C4HfMoZr2 [P2/m] / SevenNet-0 (machine-learned potential) / volume: 12.3 Å³ per atom
Hf2S4Se2Sn [P3m1], neutral antisite selenium on the sulfur sublattice (site 4 of 4), 36-atom supercell, elemental reference states / HSE06+D3(BJ) (remark: doubtful: it includes the strain energy of another functional's geometry) / formation energy: 0.50 eV
cubic monocalcium silicate perovskite [Pm-3m], substitutional ruthenium on the silicon site, 1 in every 7 substituted / HSE06 / computed widest gap near the Fermi level: 1.951 eV / computed gap between filled and empty levels: 1.813 eV / net spin moment of the cell: 2 μB / largest spin moment on one atom: 1.442 μB
Ti2CoNi [Amm2] / EAM (force field) (remark: doubtful: it relaxed to a cell whose proportions differ from the given one's by over 8%) / highest zone-centre vibration of the computed cell: 328.6 cm⁻¹